First-principles data

Q: What does HSE06 give for a (100) slab of Co1 Ni4 Pt2 (about 8 Å thick (on the ordered crystal's own axes)) (remark: doubtful)?
A: The WF is 4.4 eV.

Q: What does r²SCAN give for the Ag1 O4 Ru1(010) surface (P-1) (14.4 Å film)?
A: The WF is 5.6 eV.